{"compound": "CaAg4Au", "space_group": "R3m", "method": "TPSS", "calculated electronic band gap [eV]": 0.00}
{"compound": "Ta3Ru", "space_group": "Fm-3m", "method": "AM05+SOC", "calculated electronic band gap [eV]": 0.00}
{"compound": "Zn2Si", "space_group": "Fm-3m", "method": "HISS", "calculated electronic band gap [eV]": 0.00}
{"compound": "β-Ge3N4", "space_group": "P63/m", "method": "DFT-HSE06", "calculated electronic band gap [eV]": 3.72}
{"compound": "MgSnS2", "space_group": "P63mc", "method": "SCAN+rVV10", "calculated electronic band gap [eV]": 1.29}
{"compound": "ZnCdSn2P2As2", "space_group": "C2", "system": "+1% uniaxial strain along [001]", "method": "DFT-HSE06", "calculated electronic band gap [eV]": 0.87}
{"compound": "YTlSSe", "space_group": "P-6m2", "method": "GLLB-SC", "calculated electronic band gap [eV]": 2.59}
{"compound": "ScGaAl2N4", "space_group": "Cmmm", "system": "+2% biaxial strain in the (100) plane", "method": "mBEEF", "calculated electronic band gap [eV]": 2.75}
{"compound": "Tl2PdHgCl6", "space_group": "C2/m", "system": "+3% shear strain between [001] and [010]", "method": "DFT-HSE06", "calculated electronic band gap [eV]": 2.83}
{"compound": "Ag3As", "space_group": "Pm-3m", "method": "DFT (LDA)", "calculated electronic band gap [eV]": 1.16}
{"compound": "LuMoN3", "space_group": "Cmcm", "method": "DFT-HSE06", "calculated electronic band gap [eV]": 1.45}
{"compound": "GaAl3P2Sb2", "space_group": "R3m", "system": "+3.6% shear strain between [11-20] and [1-100]", "method": "DFT-HSE06", "calculated electronic band gap [eV]": 0.39}
{"compound": "Ag2AlBTe4", "space_group": "I-4", "method": "DD-r2SCANH", "calculated electronic band gap [eV]": 2.18}
{"compound": "Al2Ga2TeSSe4", "space_group": "Pm", "method": "DD-r2SCANH", "calculated electronic band gap [eV]": 1.65}
{"compound": "PdP2", "space_group": "C2/c", "system": "-2.4% uniaxial strain along [001], other dimensions held", "experimental value": "unstrained PdP2 (C2/c): band gap 0.65 eV", "method": "DFT-HSE06", "calculated electronic band gap [eV]": 1.10}
{"compound": "RbKTl2Br4", "space_group": "P2/m", "method": "DFT-HSE06", "calculated electronic band gap [eV]": 4.15}
{"compound": "CdZn3Se2Te2", "space_group": "Cm", "system": "+2.4% biaxial strain in the (001) plane", "method": "GLLB-SC", "calculated electronic band gap [eV]": 1.02}
{"compound": "TiSn2Se6", "space_group": "C2/m", "system": "-1% biaxial strain in the (001) plane", "method": "SCAN", "calculated electronic band gap [eV]": 0.00}
{"compound": "3R-Lu2CCl2", "method": "r2SCAN+D3(BJ)", "calculated electronic band gap [eV]": 1.19}
{"compound": "Al2BPAs2", "space_group": "P3m1", "system": "+0.5% biaxial strain in the (0001) plane", "method": "DFT (LDA)", "calculated electronic band gap [eV]": 0.37}
{"compound": "Mg3BiClI2", "space_group": "Pm", "method": "LDA+SOC", "calculated electronic band gap [eV]": 0.39}
{"compound": "TiO2(B)", "space_group": "C2/m", "experimental value": "band gap 3.0 eV (TiO2 (B), n-type)", "method": "DFT-HSE06", "calculated electronic band gap [eV]": 4.38}
{"compound": "GaAlS2Se", "space_group": "Cm", "system": "+1% biaxial strain in the (100) plane", "method": "QSGW", "calculated electronic band gap [eV]": 3.90}
{"compound": "AlSBr", "space_group": "Pmn21", "system": "on the lattice of GaSBr", "method": "optB88-vdW", "calculated electronic band gap [eV]": 2.68}